DFT results

With ωB97X-D3(BJ), we obtain for gaseous As(NCO)3⁻ (doublet, anion of: tris(isocyanato)arsine) a zero-point energy of 1.050 eV.
Calculations on gaseous PMe⁻ (doublet, anion of: methylphosphorus) with ωB97X-D3(BJ) yield a zero-point energy of 0.946 eV, a lowest harmonic wavenumber of 568 cm-1 and a highest harmonic wavenumber of 3048 cm-1.
With ωB97X-D3(BJ), we obtain for gaseous Ta(GeH3)Cl4⁺ (doublet, rearranged, cation of: tetrachloro(germyl)tantalum) a zero-point energy of 0.819 eV.
With ωB97X-D3(BJ), we obtain for gaseous O2CH (name: the neutral radical of the formato ligand) a zero-point energy of 0.491 eV.
Calculations on gaseous SrCp2 (name: bis(cyclopentadienyl)strontium) with ωB97X-D3(BJ) yield a zero-point energy of 4.536 eV.
With ωB97X-D3(BJ), we obtain for gaseous HNO (name: nitroxyl) a zero-point energy of 0.389 eV.
Calculations on gaseous ZrCl2(OtBu)⁺ (singlet, cation of: (tert-butoxo)dichlorozirconium) with ωB97X-D3(BJ) yield a zero-point energy of 3.514 eV.
Calculations on gaseous SbF (name: antimony monofluoride) with ωB97X-D3(BJ) yield a zero-point energy of 0.038 eV and a harmonic wavenumber of 618 cm-1.
Calculations on gaseous Si3Cl8⁻ (doublet, anion of: octachlorotrisilane) with ωB97X-D3(BJ) yield a zero-point energy of 0.428 eV.
With ωB97X-D3(BJ), we obtain for gaseous Si(OEt)⁺ (singlet, cation of: ethoxosilicon) a zero-point energy of 1.947 eV.
With ωB97X-D3(BJ), we obtain for gaseous AgCp⁺ (doublet, cation of: (cyclopentadienyl)silver) a zero-point energy of 2.225 eV.
With ωB97X-D3(BJ), we obtain for gaseous RuMeF2 (name: difluoro(methyl)ruthenium) a zero-point energy of 1.089 eV, a lowest harmonic wavenumber of 64 cm-1 and a highest harmonic wavenumber of 3176 cm-1.